At the ωB97M-V/SMD//B3LYP-D4 level, the acid hydrolysis of the Si–C bond in Si(OH)3-CH2CH2SiH3 (a cluster model of SiC or SiCO) by H3O⁺ in aqueous solution (3 further explicit waters, etchant at 1 mol/L, dissociative path) (remark: this method missed its lab check; no saddle was found, so a constrained structure stands in for it; probably too high, as the hydronium must stay beside the bond) shows an electronic energy of the second transition state relative to the separated reactants (Si-O forms and H transfer) of 58.4 kJ/mol.

According to ωB97M-V/SMD//B3LYP-D4, the aqueous oxidation of the Si-H bond of Si(SiH3)3-H (a cluster model of silicon) by H2O2 with NH3 (3 further explicit waters, etchant at 1 mol/L, its parts already together, multistep oxidation) (remark: this method missed its lab check; probably too high, as this functional overestimates saddles with a long O-O bond) has an electronic energy of the second transition state relative to the separated reactants (H-O forms, Si-H breaks and O-O breaks) of 74.7 kJ/mol.

According to ωB97M-V/SMD//B3LYP-D4, the aqueous oxidation of the Ge-Si bond of GeH(GeH3)2-SiH3 (a cluster model of SiGe) by HO2⁻ (3 further explicit waters, etchant at 1 mol/L, multistep oxidation) (remark: this method missed its lab check; the vibrations don't confirm a saddle) has a second-step (Ge–Si bond scission) transition-state electronic energy relative to the reactants at infinite separation of -22.9 kJ/mol.

According to ωB97M-V/SMD//B3LYP-D4, oxidative attack by peroxyacetic acid on the Si–H bond of SiF3-H in aqueous medium (3 further explicit waters, etchant at 1 mol/L, multistep oxidation) (remark: this method missed its lab check; probably too high, as this functional overestimates saddles with a long O-O bond) has an electronic energy of the second transition state relative to the separated reactants (H-O forms, Si-H breaks, O-O breaks and H transfer) of 21.4 kJ/mol.